Calculated properties

* Eu3(PO4)2 (space group R-3m): r2SCAN+rVV10 density 6.58 g/cm^3, energy of cohesion 6.01 eV/atom
* Pb$_2$NiF$_6$ (space group I4/mmm): r²SCAN density 8.02 g/cm^3, energy of cohesion 4.19 eV/atom
* FeV$_3$O$_8$ (space group Cm): r2SCAN+U density 4.05 g/cm^3, formation energy ΔE$_{cp}$ relative to the most competing phases 16 meV/atom
* Cs$_3$NiO$_2$(O$_2$)$_2$ (space group P-1): r2SCAN+U density 3.95 g/cm^3, formation energy ΔE$_{cp}$ relative to the most competing phases 12 meV/atom
* Mn$_2$VO$_4$ (space group Imma): r²SCAN density 4.85 g/cm^3, formation energy ΔE$_{cp}$ relative to the most competing phases 6 meV/atom, energy of cohesion 5.48 eV/atom
* K3Fe2Te4F (space group Imm2): r2SCAN+rVV10 density 4.22 g/cm^3, formation energy ΔE$_{cp}$ relative to the most competing phases 83 meV/atom, energy of cohesion 3.34 eV/atom
* LiCrN$_2$ (space group I-42d): r²SCAN density 3.31 g/cm^3, formation energy ΔE$_{cp}$ relative to the most competing phases 128 meV/atom, energy of cohesion 4.26 eV/atom
* TiMoB$_2$ (space group Amm2): GGA-PBE density 6.65 g/cm^3, formation energy ΔE$_{cp}$ relative to the most competing phases -22 meV/atom, energy of cohesion 6.84 eV/atom, density of states at the Fermi energy 0.19 per eV per atom
* Y$_2$Mn$_7$O$_{10}$ (space group C2/m): r2SCAN+U density 5.04 g/cm^3, formation energy ΔE$_{cp}$ relative to the most competing phases 52 meV/atom
* Sr$_2$CaO$_3$ (space group C2/c): r²SCAN density 4.55 g/cm^3, formation energy ΔE$_{cp}$ relative to the most competing phases 26 meV/atom, energy of cohesion 5.40 eV/atom
* ScPdGe (space group P-62m): r²SCAN density 7.25 g/cm^3, formation energy ΔE$_{cp}$ relative to the most competing phases -59 meV/atom, energy of cohesion 4.98 eV/atom, density of states at the Fermi energy 0.59 per eV per atom
* Cs$_2$CuF$_4$ (space group Cmce): r2SCAN+rVV10 density 5.11 g/cm^3, formation energy ΔE$_{cp}$ relative to the most competing phases -42 meV/atom, energy of cohesion 3.92 eV/atom
* TlCuF$_3$ (space group Pm-3m): r²SCAN density 7.89 g/cm^3, formation energy ΔE$_{cp}$ relative to the most competing phases 39 meV/atom, energy of cohesion 3.59 eV/atom, density of states at the Fermi energy 0.21 per eV per atom
* La$_3$Bi$_5$Se$_{12}$ (space group Cm): r2SCAN+rVV10 density 6.51 g/cm^3, formation energy ΔE$_{cp}$ relative to the most competing phases 75 meV/atom, energy of cohesion 3.98 eV/atom
* BaZrO$_3$ (space group Pm-3m): r²SCAN density 6.18 g/cm^3, formation energy ΔE$_{cp}$ relative to the most competing phases -69 meV/atom, energy of cohesion 6.85 eV/atom; vs experimental value: BaZrO3 (cubic, Pm-3m): density 6.26 g/cm³ (theoretical density)
* Ra$_4$Ba$_4$PbGe$_3$ (space group Pm): r2SCAN+rVV10 density 6.28 g/cm^3, formation energy ΔE$_{cp}$ relative to the most competing phases -6 meV/atom, energy of cohesion 3.19 eV/atom
* Tm$_4$Nb$_2$O$_{11}$ (space group P-1): GGA-PBE density 8.00 g/cm^3
* BaB$_8$C (space group P4/mmm): GGA-PBE density 3.60 g/cm^3, formation energy ΔE$_{cp}$ relative to the most competing phases 82 meV/atom, energy of cohesion 6.22 eV/atom
* K$_2$CuFeBr$_6$ (space group P2$_1$/c): r2SCAN+rVV10 density 4.21 g/cm^3, formation energy ΔE$_{cp}$ relative to the most competing phases 25 meV/atom, energy of cohesion 3.12 eV/atom
* MnF$_2$ (space group Fd-3m): r²SCAN density 3.15 g/cm^3, formation energy ΔE$_{cp}$ relative to the most competing phases 131 meV/atom, energy of cohesion 4.42 eV/atom; vs experimental value: MnF2 (P42/mnm): density 3.98 g/cm³ (single crystal), cohesive energy 294 kcal/mol (total bonding energy per mole of formula units)
* BaTe$_2$O$_6$ (space group Cmcm): r2SCAN+rVV10 density 6.22 g/cm^3, formation energy ΔE$_{cp}$ relative to the most competing phases 111 meV/atom, energy of cohesion 4.35 eV/atom
* TaVO$_5$ (space group P4/nmm): r²SCAN density 5.62 g/cm^3, energy of cohesion 6.64 eV/atom
* SrH$_3$BO$_4$ (space group Cc): r2SCAN+rVV10 density 3.51 g/cm^3, formation energy ΔE$_{cp}$ relative to the most competing phases 44 meV/atom, energy of cohesion 5.01 eV/atom
* Hg$_5$In$_2$Te$_8$ (space group I-4m2): r2SCAN+rVV10 density 7.18 g/cm^3, formation energy ΔE$_{cp}$ relative to the most competing phases -4 meV/atom, energy of cohesion 2.20 eV/atom; vs experimental value: Hg5In2Te8 (cubic, sphalerite type, F-43m): density 7.4069 g/cm³ (calculated from lattice parameter)
* Na3Y3C2Cl4 (space group P-3m1): r²SCAN density 3.49 g/cm^3, formation energy ΔE$_{cp}$ relative to the most competing phases -11 meV/atom, energy of cohesion 4.58 eV/atom
* FeSi2O5(OH) (space group C2): r2SCAN+U density 3.03 g/cm^3, formation energy ΔE$_{cp}$ relative to the most competing phases 23 meV/atom; vs experimental value: FeSi2O5(OH) (ferripyrophyllite, C2/m): density 2.99 g/cm³ (measured specific gravity)
* LiNiCl$_3$ (space group Fddd): r2SCAN+U density 2.98 g/cm^3
* Fe$_2$MoGa (space group Fm-3m): r²SCAN density 8.81 g/cm^3, formation energy ΔE$_{cp}$ relative to the most competing phases 139 meV/atom, energy of cohesion 4.46 eV/atom, density of states at the Fermi energy 0.57 per eV per atom
* CsCoO$_2$ (space group I-42d): r2SCAN+U density 5.20 g/cm^3, formation energy ΔE$_{cp}$ relative to the most competing phases 26 meV/atom
* Lu$_4$PtGa$_{12}$ (space group Im-3m): r²SCAN density 9.51 g/cm^3, formation energy ΔE$_{cp}$ relative to the most competing phases -16 meV/atom, energy of cohesion 3.96 eV/atom, density of states at the Fermi energy 0.16 per eV per atom
* K$_2$Ca(OH)$_2$Se·6H$_2$O (space group P4mm): r2SCAN+rVV10 density 2.28 g/cm^3, formation energy ΔE$_{cp}$ relative to the most competing phases 31 meV/atom, energy of cohesion 3.66 eV/atom
* Ba$_2$Ni$_3$Pd$_{12}$Ag$_2$ (space group R-3m), non-spin-polarized: r²SCAN density 10.01 g/cm^3, energy of cohesion 4.02 eV/atom, density of states at the Fermi energy 1.28 per eV per atom